Computed values

HSE06 predicts that the N(S) defect in zinc-blende SZn (net spin 1 μB at charge 0 and 0 μB at charge -1) (remark: one vibration describes it poorly; such values missed their lab check) has an effective phonon energy (charge 0, along the 0/-1 configuration coordinate) of 10 meV, a Huang Rhys factor (charge -1, from the geometry of charge 0) of 49, an effective phonon energy (charge -1, along the 0/-1 configuration coordinate) of 38 meV and an emission width at 0 K (electron capture at charge 0) of 0.34 eV. HISS predicts that the Sr(Zr) defect in m-O₂Zr (net spin 2 μB at charge +2 and 1 μB at charge +1, in a metastable form at charge +1) (remark: the same atoms are lower as another defect; such values missed their lab check) has an effective phonon energy (charge +2, along the +2/+1 configuration coordinate) of 34 meV, a relaxation energy (charge +1, from the geometry of charge +2) of 1.50 eV, a Huang Rhys factor (charge +1, from the geometry of charge +2) of 37, an effective phonon energy (charge +1, along the +2/+1 configuration coordinate) of 37 meV and an emission width at 0 K (electron capture at charge +2) of 0.60 eV. HSE06 gives the Sc(Ce) defect in ceria (CeO₂) (space group Fm3̄m, No. 225) (net spin 3 μB at charge +2 and 2 μB at charge +1) (remark: the same atoms are lower as another defect; such values missed their lab check) an effective phonon energy (charge +2, along the +2/+1 configuration coordinate) of 30 meV, a relaxation energy (charge +1, from the geometry of charge +2) of 1.41 eV, a Huang Rhys factor (charge +1, from the geometry of charge +2) of 40, an effective phonon energy (charge +1, along the +2/+1 configuration coordinate) of 32 meV and an emission width at 0 K (electron capture at charge +2) of 0.53 eV. DD-r2SCAN gives Ba on Hf's site next to F on O's site in monoclinic HfO2 (space group P21/c) (on the O site with 3 Hf neighbours at a mean 2.08 Å, net spin 0 μB at charge +1 and 1 μB at charge 0) (remark: one charge is never the lowest (negative U); such values missed their lab check) an effective phonon energy (charge +1, along the +1/0 configuration coordinate) of 48 meV, a relaxation energy (charge 0, from the geometry of charge +1) of 4.17 eV, a Huang Rhys factor (charge 0, from the geometry of charge +1) of 130 and an effective phonon energy (charge 0, along the +1/0 configuration coordinate) of 31 meV. r2SCAN predicts that the Oᵢ defect in hexagonal La₂O₃ (net spin 1 μB at charge -1 and 0 μB at charge -2) (remark: one charge is never the lowest (negative U); such values missed their lab check) has an effective phonon energy (charge -1, along the -1/-2 configuration coordinate) of 21 meV, a relaxation energy (charge -2, from the geometry of charge -1) of 1.19 eV, a Huang Rhys factor (charge -2, from the geometry of charge -1) of 43, an effective phonon energy (charge -2, along the -1/-2 configuration coordinate) of 23 meV and an emission width at 0 K (electron capture at charge -1) of 0.48 eV. DD-r2SCAN predicts that the P(Ga) defect in zinc-blende GaP (space group F4̄3m, No. 216) (net spin 1 μB at charge +1 and 0 μB at charge 0) (remark: one vibration describes it poorly; such values missed their lab check) has an effective phonon energy (charge +1, along the +1/0 configuration coordinate) of 25 meV, a Huang Rhys factor (charge 0, from the geometry of charge +1) of 13 and an effective phonon energy (charge 0, along the +1/0 configuration coordinate) of 25 meV. r2SCAN gives the (Oᵢ + Hᵢ) complex in bixbyite In₂O₃ (net spin 1 μB at charge +2 and 0 μB at charge +1, in a metastable form at charge +2) (remark: the pair isn't bound at some charges; one charge would lose its carrier to a band; such values missed their lab check) an effective phonon energy (charge +2, along the +2/+1 configuration coordinate) of 22 meV, a relaxation energy (charge +1, from the geometry of charge +2) of 1.09 eV, a Huang Rhys factor (charge +1, from the geometry of charge +2) of 27, an effective phonon energy (charge +1, along the +2/+1 configuration coordinate) of 37 meV and an emission width at 0 K (electron capture at charge +2) of 0.50 eV. DD-r2SCAN gives the Mg(Ti) defect in anatase (O₂Ti) (net spin 1 μB at charge -1 and 0 μB at charge -2) (remark: one charge is never the lowest (negative U); such values missed their lab check) an effective phonon energy (charge -1, along the -1/-2 configuration coordinate) of 39 meV, a relaxation energy (charge -2, from the geometry of charge -1) of 1.59 eV, a Huang Rhys factor (charge -2, from the geometry of charge -1) of 33, an effective phonon energy (charge -2, along the -1/-2 configuration coordinate) of 45 meV and an emission width at 0 K (electron capture at charge -1) of 0.64 eV.